{"formula": "TiRh6Al5", "sg": "Cmmm", "xc": "HISS", "near-Fermi-level density of states (DOS, window half-width ≈ 0.4 eV) [states/eV per atom]": 0.334}
{"formula": "Ni3PtFe4", "sg": "P4/mmm, No. 123", "xc": "DFT (r2SCAN)", "near-Fermi-level density of states (DOS, window half-width ≈ 0.4 eV) [states/eV per atom]": 0.634, "spin polarization around the Fermi energy [%]": -56.19, "maximum site-projected spin moment [Bohr magnetons]": 3.038}
{"formula": "CuAgYCa", "sg": "F-43m, No. 216", "case": "neutral Ag-on-Ca antisite defect (Ag_Ca), periodic cell with 32 atoms", "xc": "mBEEF", "near-Fermi-level density of states (DOS, window half-width ≈ 0.4 eV) [states/eV per atom]": 0.691}
{"formula": "YPt5As", "sg": "P4/mmm", "case": "Sn substituting for As, 1 in 4", "xc": "r2SCAN+SOC", "near-Fermi-level density of states (DOS, window half-width ≈ 0.4 eV) [states/eV per atom]": 0.217}
{"formula": "MnCuIn2S4", "sg": "I-42m, No. 121", "case": "Tl replacing In (Tl_In), on 1 of 8 sublattice sites", "xc": "rMS-RPBEl", "remark": "doubtful: the cells may differ in a second way, such as a distortion that only some of them made, so their differences needn't come from the stated change", "near-Fermi-level density of states (DOS, window half-width ≈ 0.4 eV) [states/eV per atom]": 0.204, "spin polarization around the Fermi energy [%]": -31.85, "total spin magnetic moment of the cell [Bohr magnetons]": 19.03}
{"formula": "PdRh3", "sg": "P4/mmm, No. 123", "case": "Ru replacing Rh (Ru_Rh) (next to 12 Rh), on 1 of 24 sublattice sites", "xc": "hybrid DFT (HSE06)", "near-Fermi-level density of states (DOS, window half-width ≈ 0.4 eV) [states/eV per atom]": 0.995}
{"formula": "SnGe11", "sg": "C222, No. 21", "case": "neutral Ge vacancy (V_Ge) (site 2 of 5), periodic cell with 24 atoms", "xc": "DFT (r2SCAN)", "near-Fermi-level density of states (DOS, window half-width ≈ 0.4 eV) [states/eV per atom]": 0.194}
{"formula": "V2TaTiO6", "sg": "R3, No. 146", "xc": "mBEEF", "near-Fermi-level density of states (DOS, window half-width ≈ 0.4 eV) [states/eV per atom]": 0.274, "spin polarization around the Fermi energy [%]": -45.20, "maximum site-projected spin moment [Bohr magnetons]": 2.493}
{"formula": "PtTa", "sg": "P4/nmm, No. 129", "xc": "HSE12s", "near-Fermi-level density of states (DOS, window half-width ≈ 0.4 eV) [states/eV per atom]": 0.363}
{"formula": "Co2AuSn4", "sg": "R-3m", "case": "Cu substituting for Co, 1 in 8", "xc": "DFT (r2SCAN)", "near-Fermi-level density of states (DOS, window half-width ≈ 0.4 eV) [states/eV per atom]": 0.488}
{"formula": "L12 Cu3Pd", "sg": "Pm-3m, No. 221", "case": "Lu replacing Pd (Lu_Pd), on 1 of 8 sublattice sites", "xc": "optB88-vdW", "near-Fermi-level density of states (DOS, window half-width ≈ 0.4 eV) [states/eV per atom]": 0.335}
{"formula": "ZnIr6Ti5", "sg": "Immm, No. 71", "xc": "HSE12s", "near-Fermi-level density of states (DOS, window half-width ≈ 0.4 eV) [states/eV per atom]": 0.423}
{"formula": "Rh2LaSrN2", "sg": "P-4m2, No. 115", "case": "neutral N self-interstitial (N_i), periodic cell with 24 atoms", "xc": "DFT (r2SCAN)", "near-Fermi-level density of states (DOS, window half-width ≈ 0.4 eV) [states/eV per atom]": 0.439}
{"formula": "BiCa2O4", "sg": "Fd-3m, No. 227", "xc": "DFT-PBEsol", "near-Fermi-level density of states (DOS, window half-width ≈ 0.4 eV) [states/eV per atom]": 0.346}
{"formula": "Pt5SSe8Te", "sg": "P3m1", "xc": "r2SCAN+rVV10", "near-Fermi-level density of states (DOS, window half-width ≈ 0.4 eV) [states/eV per atom]": 0.244}
{"formula": "Ni3AgY2Ge4", "sg": "C222, No. 21", "case": "Si replacing Ge (Si_Ge) (site 2 of 3), on 1 of 12 sublattice sites", "xc": "HSEsol", "near-Fermi-level density of states (DOS, window half-width ≈ 0.4 eV) [states/eV per atom]": 0.327}
{"formula": "Sn4InPd3La2", "sg": "P-4m2, No. 115", "case": "neutral In-on-Sn antisite defect (In_Sn) (site 1 of 3), periodic cell with 30 atoms", "xc": "WC", "near-Fermi-level density of states (DOS, window half-width ≈ 0.4 eV) [states/eV per atom]": 0.407}
{"formula": "TiV8Mo3", "sg": "P3m1", "case": "Pb substituting for Mo (next to 3 Mo, 1 Ti and 12 V), 1 in 9", "xc": "DFT (r2SCAN)", "near-Fermi-level density of states (DOS, window half-width ≈ 0.4 eV) [states/eV per atom]": 0.843}
{"formula": "VNb4N5", "sg": "P-6m2, No. 187", "xc": "AM05", "near-Fermi-level density of states (DOS, window half-width ≈ 0.4 eV) [states/eV per atom]": 0.192}
{"formula": "Cu2Ti3CrS8", "sg": "R-3m", "case": "neutral Cu-on-Ti antisite, 28-atom cell", "xc": "hybrid DFT (HSE06)", "remark": "not the ground state", "near-Fermi-level density of states (DOS, window half-width ≈ 0.4 eV) [states/eV per atom]": 0.144, "maximum site-projected spin moment [Bohr magnetons]": 2.910}
{"formula": "NiIrY2", "sg": "Fm-3m, No. 225", "case": "neutral Ir vacancy (V_Ir), periodic cell with 32 atoms", "xc": "mBEEF", "near-Fermi-level density of states (DOS, window half-width ≈ 0.4 eV) [states/eV per atom]": 0.553}
{"formula": "Fe9Se8", "sg": "Fm-3m, No. 225", "xc": "DFT-PBEsol", "remark": "doubtful", "near-Fermi-level density of states (DOS, window half-width ≈ 0.4 eV) [states/eV per atom]": 0.890, "spin polarization around the Fermi energy [%]": -51.00, "maximum site-projected spin moment [Bohr magnetons]": 1.880}
{"formula": "Ti3Pd", "sg": "Pm-3n", "case": "Pt substituting for Pd, 1 in 8", "xc": "hybrid DFT (HSE06)", "near-Fermi-level density of states (DOS, window half-width ≈ 0.4 eV) [states/eV per atom]": 0.877}
{"formula": "Hf6MnAs2", "sg": "P31m", "case": "neutral Hf vacancy (14-fold site), 27-atom cell", "xc": "HSEsol", "near-Fermi-level density of states (DOS, window half-width ≈ 0.4 eV) [states/eV per atom]": 0.469, "spin polarization around the Fermi energy [%]": 2.80, "total spin magnetic moment of the cell [Bohr magnetons]": 7.846, "maximum site-projected spin moment [Bohr magnetons]": 3.454}